| Formula | Symmetry | System | Theory | Minimum Au–Ge interatomic distance in charge state -1 [angstrom] |
|---|---|---|---|---|
| α-GeTe | R3m | gold interstitial | r²SCAN+rVV10 | 2.43 |